First-principles data

Compound & Space group & System & Method & Remark & Result \\
\hline
ordered Ba$_{0.5}$Ca$_{0.5}$O & Pnma, #62 & Rb on the Ba site, 1 in 8 & BLYP & doubtful: it includes the strain energy of another functional's geometry & substitution energy 3.7 eV \\
Nb$_3$Rh & Pm$\bar{3}$n, #223 & Sn on the Rh site, 1 in 8 & HISS & - & density of states within about 0.4 eV of the Fermi level 0.560 states/eV per atom \\
SrRh$_2$As$_2$ & P2$_1$/c, #14 & - & rev-vdW-DF2 & - & density of states within about 0.4 eV of the Fermi level 0.415 states/eV per atom \\
ScZn$_2$Ga$_2$ & I4/mmm, #139 & Si on the Ga site, 1 in 10 & HSE06 & - & substitution energy 0.3 eV \\
Ti$_6$TaCo$_5$ & Immm, #71 & - & r2SCAN & - & density of states within about 0.4 eV of the Fermi level 0.705 states/eV per atom; spin polarisation near the Fermi level 27.50 %; largest spin moment on one atom 1.330 μB \\
PbGeO3 & Pm-3m & - & MACE-MPA-0 (machine-learned potential) & - & longitudinal speed of sound in a polycrystal 5.635 km/s; transverse speed of sound in a polycrystal 3.102 km/s; elastic Debye temperature 449.8 K \\
Fe$_6$Co$_6$NiPd & Amm2, #38 & - & PBEsol & - & formation energy 0.0 eV per atom \\
Zr2N & P-3m1 & (10-10) surface, 5.6 Å film & PBEsol & - & calculated band gap 0.0 eV \\
ZrNi6Si4 & P-6m2 & Sn substituting for Si (6-fold site), 1 in 12 & HSE06 & - & substitution energy 1.7 eV \\
La$_3$ZnAl$_3$Si$_2$ & P$\bar{6}$2m, #189 & - & SevenNet-l3i5 (machine-learned potential) & - & shear modulus (Hill average) 21.04 GPa; Young's modulus (Hill average) 57.04 GPa; elastic constant C11 76.25 GPa; elastic constant C12 52.30 GPa; elastic constant C13 59.72 GPa; elastic constant C33 116.0 GPa \\
RhPt$_3$ & R$\bar{3}$m, #166 & (11$\bar{2}$0) surface plane, 5.5 Å film & r2SCAN & - & surface energy 2.2 J/m² \\
Fe$_2$Co$_3$Pt$_3$Ni$_4$ & P$\bar{1}$, #2 & - & PBEsol & - & net magnetic moment 1.2 μB per atom \\